formula  space group  case  theory  remark  result
monoclinic HfO2  P21/c  Sr on Hf's site next to a vacancy of O, on the O site with 3 Hf neighbours at a mean 2.08 Å, net spin 1 μB at charge -1 and 0 μB at charge -2  DD-r2SCAN  the host also self-traps holes; such values missed their lab check  vertical emission energy for radiative capture of a hole by the defect in charge state -2 4.44 eV; vertical hole photoionization energy of the defect in charge state -1 6.44 eV
amorphous SiO2 with 1.4 × 10¹⁴ free OH groups/cm²  -  etch step (*O)3Si(OH) + HF(g) + NH3(g) → (*O)2SiF(OH) + *OH + NH3(g) (HF breaking the Si-O back bond, with NH3 as the proton's relay), four-coordinate Si site, Si-O = 1.62/1.63/1.65/1.66 Å in the initial state, 1.66 Å bond dissociates, 1.45 nm² periodic cell  r2SCAN+rVV10  one patch of a glass that a learned potential made; one site of one small amorphous model; other bonds change too; the surface is metastable, as it has a lower form  ZPE contribution to the overall reaction energy (reactants and products both separated) 0.12 eV